Within AMSET without the carriers' screening of phonons (r²SCAN's bands fitted to HSE06's, with spin-orbit coupling), arsenic(III) sulfide (As2S3) [Pnma] is found to have an n-type carrier mobility at 600 K computed with AMSET of 17 cm²/Vs, an n-type Seebeck coefficient S (10¹⁹ cm⁻³, 600 K, AMSET) of -385 uV/K, an electron drift mobility along the second-best axis at T = 600 K from AMSET of 6 cm²/Vs, a 1/τ_POP (electrons, pure crystal, 600 K) of 248.2 per ps, a relative contribution of polar optical phonons to electron scattering in the pure crystal at 600 K of 91 % and an n-type electrical conductivity from AMSET at a carrier density of 10¹⁹ cm⁻³ and T = 600 K of 26 S/cm.
AgZnInS3 [Cm] was studied in AMSET without the carriers' screening of phonons (r²SCAN's bands fitted to HSE06's, with spin-orbit coupling), where its n-type carrier mobility at 600 K computed with AMSET equals 96 cm²/Vs, its AMSET power factor at 600 K and optimal electron doping equals 4.2 μW/(cm K²), its n-type Seebeck coefficient S (10¹⁹ cm⁻³, 600 K, AMSET) equals -184 uV/K, its ZT at optimal n-type doping (T = 600 K, assumed κ_L) equals 0.21, its electron drift mobility along the second-best axis at T = 600 K from AMSET equals 98 cm²/Vs and its 1/τ_POP (electrons, pure crystal, 600 K) equals 84.9 per ps.
Within AMSET without the carriers' screening of phonons (r²SCAN's bands fitted to HSE06's, with spin-orbit coupling), Mg3ZnS4 [P-43m] is found to have an n-type carrier mobility at 600 K computed with AMSET of 45 cm²/Vs, an AMSET power factor at 600 K and optimal electron doping of 2.8 μW/(cm K²), an n-type Seebeck coefficient S (10¹⁹ cm⁻³, 600 K, AMSET) of -211 uV/K, a ZT at optimal n-type doping (T = 600 K, assumed κ_L) of 0.15, an electron drift mobility along the second-best axis at T = 600 K from AMSET of 45 cm²/Vs and a 1/τ_POP (electrons, pure crystal, 600 K) of 134.6 per ps.
B4 magnesium selenide was studied in AMSET without the carriers' screening of phonons (r²SCAN's bands fitted to HSE06's, with spin-orbit coupling), where its n-type carrier mobility at 600 K computed with AMSET equals 61 cm²/Vs, its AMSET power factor at 600 K and optimal electron doping equals 3.0 μW/(cm K²), its n-type Seebeck coefficient S (10¹⁹ cm⁻³, 600 K, AMSET) equals -194 uV/K, its ZT at optimal n-type doping (T = 600 K, assumed κ_L) equals 0.15, its electron drift mobility along the second-best axis at T = 600 K from AMSET equals 60 cm²/Vs and its 1/τ_POP (electrons, pure crystal, 600 K) equals 122.3 per ps.
CuGaSeS [I2_12_12_1] was studied in AMSET without the carriers' screening of phonons (r²SCAN's bands fitted to HSE06's, with spin-orbit coupling), where its n-type carrier mobility at 600 K computed with AMSET equals 226 cm²/Vs, its AMSET power factor at 600 K and optimal electron doping equals 6.8 μW/(cm K²), its n-type Seebeck coefficient S (10¹⁹ cm⁻³, 600 K, AMSET) equals -170 uV/K, its ZT at optimal n-type doping (T = 600 K, assumed κ_L) equals 0.33, its electron drift mobility along the second-best axis at T = 600 K from AMSET equals 226 cm²/Vs and its 1/τ_POP (electrons, pure crystal, 600 K) equals 40.1 per ps.
Within AMSET without the carriers' screening of phonons (r²SCAN's bands fitted to HSE06's, with spin-orbit coupling), Cu2MgSnS4 [I-42m] is found to have an n-type carrier mobility at 600 K computed with AMSET of 125 cm²/Vs, an AMSET power factor at 600 K and optimal electron doping of 6.1 μW/(cm K²), an n-type Seebeck coefficient S (10¹⁹ cm⁻³, 600 K, AMSET) of -206 uV/K, a ZT at optimal n-type doping (T = 600 K, assumed κ_L) of 0.30, an electron drift mobility along the second-best axis at T = 600 K from AMSET of 118 cm²/Vs and a 1/τ_POP (electrons, pure crystal, 600 K) of 49.5 per ps.
Within AMSET without the carriers' screening of phonons (r²SCAN's bands fitted to HSE06's, with spin-orbit coupling), LiGaSi [F-43m] is found to have an n-type carrier mobility at 600 K computed with AMSET of 293 cm²/Vs, an AMSET power factor at 600 K and optimal electron doping of 76.6 μW/(cm K²), an n-type Seebeck coefficient S (10¹⁹ cm⁻³, 600 K, AMSET) of -368 uV/K, a ZT at optimal n-type doping (T = 600 K, assumed κ_L) of 2.04, an electron drift mobility along the second-best axis at T = 600 K from AMSET of 293 cm²/Vs and a 1/τ_POP (electrons, pure crystal, 600 K) of 12.9 per ps.
Sn2Sb2Te5 [P-3m1] was studied in AMSET without the carriers' screening of phonons (r²SCAN's bands fitted to HSE06's, with spin-orbit coupling), where its n-type carrier mobility at 600 K computed with AMSET equals 47 cm²/Vs, its n-type Seebeck coefficient S (10¹⁹ cm⁻³, 600 K, AMSET) equals -326 uV/K, its electron drift mobility along the second-best axis at T = 600 K from AMSET equals 69 cm²/Vs, its 1/τ_POP (electrons, pure crystal, 600 K) equals 56.2 per ps, its relative contribution of polar optical phonons to electron scattering in the pure crystal at 600 K equals 87 % and its n-type electrical conductivity from AMSET at a carrier density of 10¹⁹ cm⁻³ and T = 600 K equals 79 S/cm.